## zinc blende AlN with Si on 6.25% of the cation sites and compensating vacancies on 2.08% of the cation sites, stress-free, one quasi-random Al44Si3N48 cell
HSE06 on r2SCAN+rVV10 geometries results
remark: not checked against measurements
ΔE relative to wurtzite: 56.0 meV per formula unit

## dissociative electron attachment to gas-phase GeO(OH)$_{2}$ yielding Ge(OH)$_{2}$⁻ + O
PBE0-D3(BJ)//ωB97X-D3(BJ) results
remark: not checked against measurements
reaction threshold energy from thermochemistry at 0 K: 3.25 eV

## XeF2 adsorbed on Si(100)-(2×1), with one F on each dimer atom, coverage 0.85 per nm², reacted: split into Xe (unbound) and 2 × F (on Si), 2 Xe-F bonds opened
ωB97M-V//r2SCAN+rVV10 results
remark: not checked against measurements; other products may be lower
E$_{ads}$ for reactive adsorption from the gas phase (negative if exothermic): -7.64 eV

## amorphous In-Ga-Zn-O (In:Ga:Zn = 2:2:1), Zn atom (bonded to 4 O at 1.85 to 2.13 Å), pristine structure from quench run 1
r2SCAN with semicore states results
remark: such values missed their lab check; a learned potential made the glass
⁶⁷Zn quadrupolar coupling constant C_Q: 35.3 MHz

## free-standing (100) slab of antipolar orthorhombic (Pbca) HfO$_{2}$ with 6 cation layers, indexed in a 10.0 × 5.2 × 5.0 Å basis, double-sided H$_{2}$O adsorption, 1 per side per 26 Å² cell
one-shot HSE06 on r2SCAN+rVV10 orbitals and geometries results
remark: the same calculation in r2SCAN+rVV10 missed its lab check
surface formation energy (mean of both faces, relative to the crystal and free H2O at 0 K): 0.85 J/m^2
total-energy change on adsorption per H$_{2}$O added to the pristine slab (negative if stabilizing): -1.824 eV

## gas-phase ion-pair formation e⁻ + TiCl4(SMe2) → TiCl4⁻ + Me2S⁺ + e⁻
PBE0-D3(BJ)//ωB97X-D3(BJ) results
remark: not checked against measurements
reaction threshold energy from thermochemistry at 0 K: 6.18 eV

## Si$_{2}$H$_{6}$ adsorbed on dehydrated a-SiO$_{2}$ with strained, exposed Si sites and a free OH density of 1.4 nm⁻², molecular adsorption, coverage 0.69 nm⁻²
rev-vdW-DF2//r2SCAN+rVV10 results
remark: the same calculation in r2SCAN+rVV10 missed its lab check; one small patch, and a learned potential made the glass; the surface is metastable, as it has a lower form; at best metastable, as a reacted form is lower in r2SCAN+rVV10
electronic adsorption energy ΔE$_{ads}$, exothermic negative: -0.48 eV

## β-Si3N4 (P63/m), Ge on N's site, charge -2, spin 1/2, on the N site with 3 Si at a mean 1.74 Å, about Cs symmetry
r2SCAN on HSE06 geometries results
remark: this charge is never the stable one
total germanium spin population: 0.00 electrons
total nitrogen spin population: 0.38 electrons
total silicon spin population: 0.62 electrons

## B in place of one Ti atom 0.2 Å below the TiN(100) surface, B relaxes off the site
rev-vdW-DF2 results
remark: run without spin, though it may be magnetic
vertical position of B above the clean surface's outermost atoms: -0.47 Å
distance of B from the ideal lattice position: 0.83 Å
distance from the boron atom to its nearest nitrogen neighbor: 1.49 Å
atoms-in-molecules (AIM) charge of boron: 2.02 e
largest shift in a host atom's position: 0.29 Å

## Zr (P63/mmc), Zr migration by the vacancy mechanism, self-diffusion
DFT (r2SCAN) results
diffusion activation energy at the equilibrium vacancy concentration: 2.96 eV

## the reaction Ir(CH3C(O)CC(CH3)O)(acac)2* → Ir(acac)2* + CH3C(O)CC(CH3)O* on Ir(111), acac: acetylacetonate
harmonic transition-state theory on r2SCAN+rVV10//rev-vdW-DF2 results
remark: the same calculation in rev-vdW-DF2 missed its lab check on barriers
log10 k$_{fwd}$ (s⁻¹) at 200 °C: 5.4
log10 k$_{fwd}$ (s⁻¹) at 300 °C: 6.8
log10 k$_{fwd}$ (s⁻¹) at 400 °C: 7.8
log10 of the reverse rate constant in s⁻¹ at 300 °C, per site at unit coverages: 1.6

## aqueous-phase ligand exchange between [MoO$_{2}$(OH)$_{2}$(H$_{2}$O)] and C$_{4}$H$_{6}$O$_{5}$ yielding [MoO$_{2}$(C$_{4}$H$_{4}$O$_{5}$)(H$_{2}$O)$_{2}$] + H$_{2}$O, ligand, in any protonation state: L-malate
r2SCAN-D4/SMD//B3LYP-D4 with no outer waters results
remark: not checked against measurements, and ωB97M-V/SMD's mean absolute error on binding constants is 8.1 log units
log10(K$_{eq}$) at T = 25 °C: 2.2

## non-polar orthorhombic (Pbcn) HfO2 with Al on 6.25% of the cation sites and compensating vacancies on 1.56% of the O sites, with the dopants filling adjacent cation planes in turn, normal to the polar phase's c axis, fully relaxed Hf$_{30}$Al$_{2}$O$_{63}$ supercell
r2SCAN+rVV10 results
remark: not checked against measurements
pseudocubic lattice parameter, shortest axis: 4.879 Å
pseudocubic lattice parameter b$_{pc}$, with a$_{pc}$ ≤ b$_{pc}$ ≤ c$_{pc}$: 5.178 Å
longest edge of the pseudocubic cell: 5.685 Å

## amorphous InGaZnO4, O atom (bonded to 1 In, 1 Ga and 2 Zn; 2.76 Å from the defect) at an O vacancy (charge +2; the missing O was bonded to 1 In, 2 Ga and 1 Zn; nearest metals In at 2.3 Å, Zn at 2.3 Å, Ga at 2.4 Å, Ga at 2.7 Å and Ga at 2.9 Å)
DFT (r2SCAN) results
remark: not checked against measurements; a learned potential made the glass; includes a lasting rearrangement of the glass; without the cell's charged background, about 0.2 eV higher per unit of positive charge; with the core hole its sign may differ
initial-state O 1s binding energy relative to the average for oxygen in the defect-free film: 0.38 eV
O 1s BE shift (initial state only, same atom, defective minus pristine): 0.43 eV

## TiSi2 (Fddd), S migration by the interstitial mechanism, at rest S takes a site of Si and pushes that atom out, with a the shortest axis and c the longest, in the fastest direction, along [001], under 1 bar each of H2S and H2, as if the solution stayed dilute and no compound formed
r2SCAN+rVV10 + harmonic transition-state theory on rescaled r2SCAN geometries and vibrations results
remark: not checked against measurements
common logarithm of the permeability coefficient in atoms per metre per second at 100 °C: -27.6
common logarithm of the permeability coefficient in atoms per metre per second at 400 °C: -6.3
common logarithm of the permeability coefficient in atoms per metre per second at 800 °C: 3.6

## gas-phase dissociation Ti(NEt2) → Ti + NEt2
ωB97M-V//ωB97X-D3(BJ) results
remark: not checked against measurements; a ground state's spin is unsure
D_0: 2.66 eV